Simulation summary

## amorphous indium tungsten zinc oxide (In:W:Zn = 3:1:2 in atomic ratio) with interstitial hydrogen, mean over sites
HSE06 (relaxed in HSE06) results
remark: a learned potential made the glass; not checked against measurements
relative energy of OH beside two trapped electrons with respect to the hydride (q = -1): -0.63 eV